Calculated properties

Task: estimate the HSE06 result for a pair made of a fluorine interstitial and a fluorine interstitial in bixbyite indium sesquioxide [Ia-3] (charge -1, spin 1/2, about C1 symmetry, nucleus: In with 6 O at 2.07 to 2.21 Å, 2.13 Å from the atom with the most spin) (remark: the isotropic part lacks core polarization).
Answer: isotropic ¹¹⁵In hyperfine coupling a -94.1 MHz and axial ¹¹⁵In hyperfine coupling b (A∥ = a + 2b) -2.10 MHz